DFT results

AlZn2PN4 (I-4) by optB86b-vdW+U -> volume 10.3 Å³ per atom
IrTaV2 (P42/mmc) by DFT-r2SCAN -> ΔE_f -0.47 eV/atom
silicon dioxide (C2221), 4 GPa by PET-OMAD-S (machine-learned potential) -> bulk modulus B_0 37 GPa; vs measured: SiO2 (amorphous, fused silica) at ambient pressure: bulk modulus 37 GPa (approximate value)
GaIn2La3 (P-3m1) by PET-MAD-S 1.6 (machine-learned potential) -> lowest Γ-point phonon frequency excluding acoustic modes (imaginary reported as negative) 18.52 cm⁻¹